| Compound | System | Theory | Remark | Result |
|---|---|---|---|---|
| Pca2₁ Hf$_{0.5}$Zr$_{0.5}$O$_2$ with Zn on 6.25% and W on 6.25% of the cation sites | fully relaxed Hf$_{14}$Zr$_{14}$Zn$_2$W$_2$O$_{64}$ supercell, one special quasi-random structure | DFT (LDA) | - | ε$_r$^S (static, mean) 24.0; long-axis (a) static dielectric constant, strain-clamped 21.2; constant-strain static dielectric constant, b-axis component 26.6; static dielectric constant parallel to the polarization axis c at constant strain 24.3 |
| tetragonal (P42/nmc) Hf0.25Zr0.75O2 with Mg on 3.12% of the cation sites and compensating vacancies on 1.56% of the O sites | stress-free, one quasi-random Zr24Hf7MgO63 cell | DFT-PBEsol | the same calculation in r2SCAN+rVV10 missed its lab check | ε$_r$^S (static, mean) 55.9; smallest principal component of the clamped static dielectric tensor 20.3; median principal value of the static relative permittivity tensor, constant strain 71.3; highest principal static k value at fixed strain 76.0 |